First-principles data

- yttrium monochloride (space group R-3m, rhombohedral): r2SCAN+rVV10 depth of the highest occupied state below the vacuum level in an isolated layer 3.93 eV, work function difference ΔΦ between the two faces of a free-standing layer 0.00 eV, computed E_g(monolayer) − E_g(bulk) 0.00 eV, areal magnetization of an isolated monolayer 14.3 μB per nm², E_exf 13.7 meV Å⁻²
- niobium iridium tetratelluride (space group P2/m, monoclinic): r2SCAN+rVV10 depth of the highest occupied state below the vacuum level in an isolated layer 4.39 eV, work function difference ΔΦ between the two faces of a free-standing layer 0.00 eV, computed E_g(monolayer) − E_g(bulk) 0.00 eV, areal magnetization of an isolated monolayer 0 μB per nm², E_exf 23.4 meV Å⁻²
- Er₂AsCl₂ (space group P-3m1, trigonal), orbitals: As Cl Er: r2SCAN+rVV10 (remark: 4f levels left out) depth of the highest occupied state below the vacuum level in an isolated layer 3.63 eV, work function difference ΔΦ between the two faces of a free-standing layer 0.00 eV, computed E_g(monolayer) − E_g(bulk) 0.00 eV, E_exf 14.36 meV Å⁻², As s contribution to the DOS at the Fermi level of the freestanding layer 0.00 %
- PtTe (space group R-3m, rhombohedral), orbitals: Pt Te: r2SCAN+rVV10 depth of the highest occupied state below the vacuum level in an isolated layer 4.77 eV, work function difference ΔΦ between the two faces of a free-standing layer 0.00 eV, computed E_g(monolayer) − E_g(bulk) 0.00 eV, areal magnetization of an isolated monolayer 0 μB per nm², E_exf 41.3 meV Å⁻²
- 1T-chromium ditelluride: r2SCAN+rVV10 depth of the highest occupied state below the vacuum level in an isolated layer 5.54 eV, work function difference ΔΦ between the two faces of a free-standing layer 0.00 eV, computed E_g(monolayer) − E_g(bulk) 0.00 eV, areal magnetization of an isolated monolayer 21.4 μB per nm², E_exf 27.5 meV Å⁻²
- RhGeTe₄ (space group C2/m, monoclinic): r2SCAN+D4 depth of the highest occupied state below the vacuum level in an isolated layer 5.15 eV, work function difference ΔΦ between the two faces of a free-standing layer 0.00 eV, computed E_g(monolayer) − E_g(bulk) 0.00 eV, areal magnetization of an isolated monolayer 0 μB per nm², E_exf 27.7 meV Å⁻²
- chromium diselenide (space group P-3m1, trigonal), orbitals: Cr Se: r2SCAN+rVV10 depth of the highest occupied state below the vacuum level in an isolated layer 6.06 eV, work function difference ΔΦ between the two faces of a free-standing layer 0.00 eV, computed E_g(monolayer) − E_g(bulk) 0.00 eV, areal magnetization of an isolated monolayer 22.6 μB per nm², E_exf 29.6 meV Å⁻²
- Ba₂NiRh (space group R3m, rhombohedral): r2SCAN+rVV10 depth of the highest occupied state below the vacuum level in an isolated layer 2.80 eV, work function difference ΔΦ between the two faces of a free-standing layer 0.00 eV, computed E_g(monolayer) − E_g(bulk) 0.00 eV, areal magnetization of an isolated monolayer 3.5 μB per nm², E_exf 37.2 meV Å⁻²
- Y2C electride (space group R-3m): r2SCAN+rVV10 depth of the highest occupied state below the vacuum level in an isolated layer 3.67 eV, work function difference ΔΦ between the two faces of a free-standing layer 0.00 eV, computed E_g(monolayer) − E_g(bulk) 0.00 eV, areal magnetization of an isolated monolayer 17.7 μB per nm², E_exf 120.1 meV Å⁻²